Computed values

formula	space group	functional	G-modulus [GPa]	tensile modulus [GPa]
Al4GeSe2	No. 166	DFT (r2SCAN)	17	43
Mn8Si2B3	Pmmn	DFT (r2SCAN)	115	275
CoGe2Tb	No. 63	DFT (r2SCAN)	47	125
ErCuW2O8	P2/c	DFT (r2SCAN)	39	105